DFT results

Task: estimate the AM05+U result for MgZn2Cd3O6 (space group Cm) (remark: doubtful: it includes the strain energy of another functional's geometry).
Answer: energy of mixing from MgZn5O6 and MgCd5O6 in the Cm structure 20.79 meV/atom